{"compound": "low-density amorphous InGaZnO₄ (5.24 g/cm³)", "system": "O atom (bonded to 2 Ga and 1 Zn; 3.43 Å from the defect) at interstitial H (charge -1; as a hydroxyl; nearest metals Ga at 2.4 Å, Zn at 2.5 Å, Ga at 2.6 Å, Zn at 2.6 Å and Zn at 3.0 Å)", "method": "HSE06 on r²SCAN geometries", "remark": "such values missed their lab check; a learned potential made the glass; metals trap two of the electrons, and in HSE06 such forms are almost never as stable as charge +1; includes a lasting rearrangement of the glass", "¹⁷O quadrupolar coupling constant C_Q [MHz]": -4.15}